| Compound | System | Method | Remark | Quadrupole coupling C_Q of ¹⁷O [MHz] |
|---|---|---|---|---|
| amorphous In-Ga-Zn oxide (In:Ga:Zn = 1:1:2) | O atom (bonded to 1 In and 3 Zn at 1.93 to 2.14 Å), defect-free, quenched sample 7 | HSE06 on r2SCAN geometries | such values missed their lab check; a learned potential made the glass | 3.29 |